First-principles data

C8Mo2Si3Ti3 [P3m1] by SCAN (remark: doubtful: it includes the strain energy of another functional's geometry) => formation energy 0.0 eV per atom
CN2O2Y2 [P-3m1] by DFT (PBEsol) => formation energy -2.3 eV per atom
MgSO4 [F-43m] by hybrid DFT (HSE06) (remark: doubtful: it includes the strain energy of another functional's geometry) => formation energy -2.1 eV per atom; vs experiment: MgSO4 (phase not stated): formation enthalpy = -1288 kJ/mol (298 K)
AlPd3 [P63/mmc] by SevenNet-0 (machine-learned potential) => formation energy -0.6 eV per atom